Calculated properties

PBEsol ΔSCF on r²SCAN+rVV10 geometries gives a surface Ru atom (bonded to 6 Al and 4 Ru, and to F of the adsorbate; level with the adsorbate-free surface's top heavy atom) beside reacted HF (split into F (on Al and Ru) and H (on Ru)) on clean (110)-oriented RuAl surface (surface coverage 1.00 nm⁻²) (remark: its lab check passed, but had no case like this; other products may be lower) a core-level Ru 3d5/2 binding-energy shift (relative to the substrate's own line) of -0.14 eV.